{"compound": "Cu monomer at a close-packed step on Au(100)", "method": "r2SCAN+rVV10", "energy change for attachment to the step from the lower terrace, relative to the terrace site [eV]": -0.176}